amorphous InGaZnO4 generated with a cooling rate of 270 K/ps, In atom (bonded to 5 O at 2.05 to 2.20 Å), defect-free, quenched sample 4 by HSE06 on r2SCAN geometries (remark: such values missed their lab check, which had only other elements; a learned potential made the glass) -> ¹¹⁵In C_Q 291 MHz